GeSi3C3Sn (P3m1) was studied in PET-OMat-S (machine-learned potential), where its bulk modulus equals 130 GPa.
ordered ZnSe₀.₇₅Te₀.₂₅ (P3m1) was studied in DFT-r2SCAN, where its bulk modulus equals 60 GPa.
Bi₂HfMg (R-3m) was studied in PET-OMAD-S (machine-learned potential), where its bulk modulus equals 57 GPa.
rutile tin dioxide was studied in AM05, where its bulk modulus equals 180 GPa. In the lab, it shows a bulk modulus of 205 GPa.
Ga₃NAs₂ (P3m1) was studied in DFT (LDA), where its bulk modulus equals 90 GPa.
Within PET-MAD-S 1.6 (machine-learned potential), Nb₃HfN₄ (R-3m) is found to have a bulk modulus of 246 GPa.
Within MACE-MPA-0 (machine-learned potential), NbTaInYO₈ (P2) is found to have a bulk modulus of 138 GPa.
zinc-blende GaAs (F-43m) was studied in r²SCAN+D4, where its bulk modulus equals 75 GPa. Experimentally, it has a bulk modulus of 75.5 GPa.